crystal	symmetry	case	functional	remark	magnetic moment per atom [μB per atom]
(100) V₂AgO₆ surface	P1̄, triclinic	3.5 Å film	r2SCAN meta-GGA	doubtful	0.11
Ti3MnPd4	P4/mmm	(110) surface, 10.9 Å film	WC	-	0.08
Li₂EuGeS₄	I4̄2m, tetragonal	-	HISS	-	0.88
GdScGe	I4/mmm	(100) surface, 8.4 Å film	DFT (PBEsol)	-	2.68